Simulation summary

Within ωB97M-V/C-PCM//B3LYP-D4, the aqueous cleavage of the Si-B bond of Si(OH)3-BH3⁻ (a cluster model of boron-doped silicon) by HF (3 further explicit waters, etchant at 1 mol/L, direct path with no adduct) (remark: this method missed its lab check) is found to have a Gibbs free energy of the reactant complex relative to the separated reactants at 25 °C of 8.2 kJ mol⁻¹, a Gibbs free energy change from the isolated reactants to the first transition state, which involves hydrogen transfer, at 25 °C of 72.6 kJ mol⁻¹, a G(intermediate) − G(separated reactants) with the bond still intact at 25 °C of 5.3 kJ mol⁻¹, a Gibbs energy of the second transition state relative to the separated reactants (Si-F forms and Si-B breaks, 25 °C) of 29.6 kJ/mol and a Gibbs energy ΔG of the post-reactive complex relative to the reactants at infinite separation (25 °C) of -113.9 kJ mol⁻¹. The reaction Si-N + H2 → Si-H + H-N of one molecule with one Si-N bond in amorphous Si2N2O (at one 1.77 Å bond picked for a low transition state, with the attacked Si bonded to 4 N, and the leaving N to 3 Si at angles of 120° and 132° to the bond) was studied in r2SCAN+rVV10 (remark: this method missed its lab check on reaction energies; a learned potential made the glass), where its Gibbs free energy of reaction at 25 °C with each gas at 1 bar equals 0.99 eV, its Gibbs free energy of reaction at 400 °C with each gas at 1 bar equals 1.49 eV and its Gibbs free energy of reaction at 900 °C with each gas at 1 bar equals 2.18 eV. An In atom (bonded to 5 O; to 6 O without the defect; 3.42 Å from the defect) at an O vacancy holding one H (charge +1; as H on metal; the missing O was bonded to 4 In; nearest metals In at 2.1 Å, In at 2.2 Å, In at 2.3 Å, In at 3.0 Å and Ga at 3.3 Å) in amorphous In-Ga oxide (In:Ga = 3:1) was studied in LAK on r2SCAN geometries (remark: such values missed their lab check, which had only other elements; a learned potential made the glass), where its ¹¹⁵In quadrupole coupling C_Q (eQV_zz/h) equals 270 MHz. The reaction Mo(CO)6 → Mo(CO)5* + CO at a full inhibitor layer of hexafluoroacetylacetone (enol) (bound by Hhfac + NH2* → C5HO2F6* + NH3; 1.7 per nm²) on amorphous Si3N4 with 4.3 NH2 and 4.3 NH per nm² (1.16 nm² cell, gas at 10 Pa) was studied in transition-state theory on HSE06-D3(BJ)//r2SCAN+rVV10 (remark: not checked against measurements; its edge-sharing tetrahedra may be unusually reactive; one patch of a glass that a learned potential made; the slab has a lower form; with estimated vibrations), where its log10 of the rate constant from the adsorbed state in s⁻¹ at 250 °C equals -7.5. Within r2SCAN, H interstitial in amorphous In-Ga-Zn-O (In:Ga:Zn = 2:1:2) (161-atom sample no. 3, Fermi level at the conduction band minimum, against ½H2) (remark: a learned potential made the glass; not checked against measurements) is found to have a defect formation energy at the lowest-energy site, q = +1 of -1.27 eV and a formation energy of the charge -1 defect at its most stable site, with only hydrides counted in the -1 state of 1.14 eV. An O atom (bonded to 1 In and 3 Zn; 2.89 Å from the defect) at interstitial H (charge -1; as H on metal; nearest metals Zn at 1.6 Å, Zn at 1.9 Å, Zn at 2.6 Å, Ga at 2.8 Å and Zn at 3.2 Å) in a-In–Ga–Zn–O with cation ratio In:Ga:Zn = 1:1:2 was studied in r2SCAN (remark: not checked against measurements; a learned potential made the glass; usually not the lowest form at this charge; without the cell's charged background, about 0.2 eV higher per unit of positive charge; with the core hole its sign may differ), where its initial-state ΔBE(O 1s) vs. the O mean in the defect-free film equals 0.33 eV and its initial-state contribution to the O 1s binding energy shift, referenced to the same atom with no defect present equals -0.01 eV. Within r2SCAN-D4//ωB97X-D3(BJ), the gas-phase dissociation iPrCp → C8H10 (SMILES CC(C)C1=CC=C[C]1) + H (parent molecule: isopropylcyclopentadienyl radical) (remark: not checked against measurements) is found to have a bond dissociation energy at 0 K of 4.67 eV. Within LC-ωPBE-D3(BJ)/SMD//B3LYP-D4, the aqueous oxidation of the Si-H bond of Si(SiH3)(NH2)(OH)-H (a cluster model of silicon with nitrogen) by HO2⁻ (3 further explicit waters, etchant at 1 mol/L, an alternative to the lowest path found, multistep oxidation) (remark: this method missed its lab check; rough, as a constrained structure stands in for a saddle) is found to have a ΔG‡ at 25 °C (maximum rise in G from the reactants or any prior minimum) of 83.0 kJ mol⁻¹. Within PBE0-D3(BJ) on r2SCAN+rVV10 geometries, the reaction Si-C + NH3 → Si-NH2 + H-C of one molecule with one Si-C bond in H-free amorphous silicon oxycarbide with 9 at.% C (Si42C10O64 model) (at one 1.97 Å bond picked as typical, with the attacked Si bonded to 3 O and 1 C, and the leaving C to 4 Si at angles of 100°, 110° and 111° to the bond) (remark: not checked against measurements; the glass is a bond-switching model; other bonds change too) is found to have a pre-reactive complex energy relative to the separated reactants (free molecule and empty glass) of 1.38 eV. A surface O atom (bonded to 2 Zr, and to Si of the adsorbate; 0.2 Å above the adsorbate-free surface's top heavy atom) beside reacted SiMe3(NHSiMe3) (split into C3H9Si (on O) and C3H10NSi (on Zr)) on ZrO2(-111) (monoclinic, clean surface) (coverage 0.75 per nm²) was studied in r2SCAN+rVV10 (remark: other products may be lower), where its shortest O-Zr bond distance equals 2.18 angstrom, its max. O-Zr bond distance equals 2.24 angstrom and its length of the O-Si bond to the adsorbed species equals 1.66 angstrom. Within transition-state theory on r2SCAN+rVV10, the reaction O-H* + Hf(OiPr)4 → O-Hf(OiPr)3* + iPrOH (Hf(OiPr)4 = tetraisopropoxohafnium) on a-Ta2O5 with a surface OH coverage of 4.7 per nm² (1.27 nm² cell, gas at 10 Pa) (remark: this method missed its lab check on sticking probabilities; an upper limit; no saddle was found; one patch of a glass that a learned potential made; the adsorbed molecule has a nearly broken bond; the path is probably at a poor site; the slab has a lower form) is found to have a log10 of the site-normalised net rate (s⁻¹) at 150 °C, parallel reactions not considered of 4.1, a log10 of the site-normalised net rate (s⁻¹) at 250 °C, parallel reactions not considered of 4.1, a log10 of the site-normalised net rate (s⁻¹) at 350 °C, parallel reactions not considered of 4.0 and a log10 of the site-normalised net rate (s⁻¹) at 450 °C, parallel reactions not considered of 4.0. the reaction Al(N(CH3)3)* → Al* + N(CH3)3* on Al-terminated RuAl(100) was studied in harmonic transition-state theory on r2SCAN+rVV10//rev-vdW-DF2 (remark: the same calculation in rev-vdW-DF2 missed its lab check on barriers; only an estimate, as no saddle converged), where its log₁₀ of the forward rate constant k_f (s⁻¹) at 200 °C equals 10.6, its log₁₀ of the forward rate constant k_f (s⁻¹) at 300 °C equals 11.0 and its log₁₀ of the forward rate constant k_f (s⁻¹) at 400 °C equals 11.3.